First-principles data

A Ga atom (bonded to 4 O; 3.15 Å from the defect) at an O vacancy (charge 0; the missing O was bonded to 2 In, 1 Ga and 1 Zn; nearest metals Ga at 1.4 Å, Zn at 1.6 Å, In at 2.5 Å, In at 2.9 Å and Ga at 3.1 Å) in amorphous InGaZnO4 of low density (5.53 g/cm³) was studied in r2SCAN (remark: such values missed their lab check; a learned potential made the glass; the sign means little, as η is near 1), where its quadrupole coupling C_Q of ⁷¹Ga equals -25.5 MHz and its field-gradient asymmetry η equals 0.92.